First-principles data

1. SiBr₂Cl₂(ads) on TiSi(210) (Si-term., b < c < a): rev-vdW-DF2 minimum bond length from adsorbed-species bromine to surface titanium 2.78 Å, length of the Cl–Si bond in the adsorbed state 2.04 Å, longest Si-Br bond length in the adsorbate 2.28 Å
2. HBr + bare rutile TiO₂(110) system, coverage 0.87 per nm², reacted: split into Br (on Ti) and H (on O), 1 Br-H bond opened: r2SCAN+rVV10 min. d(Br–Ti), adsorbate Br to surface Ti 2.44 Å, min. d(H–O), adsorbate H to surface O 0.97 Å, shortest O-H···Br hydrogen bond length, from surface H to acceptor Br 2.50 Å
3. CH₃Br on N/Ti-terminated TiN(100): rev-vdW-DF2 minimum bond length from adsorbed-species bromine to surface titanium 2.89 Å, length of the C–H bond in the adsorbed state 1.09 Å, length of the C–Br bond in the adsorbed state 1.97 Å